Simulation summary

* RuPtAl2 [P4/mmm, no. 123], Pd-for-Pt substitution, 1 out of 8: r²SCAN lattice constant a 4.183 Å, lattice constant c 3.108 Å, mean distance from the doped site to its 8 nearest neighbours 2.604 Å, change in volume per atom -0.068 %
* Ca2MnSbO6 [C2/m, no. 12]: r2SCAN+rVV10 (remark: not the ground state) largest spin moment on one atom 3.427 μB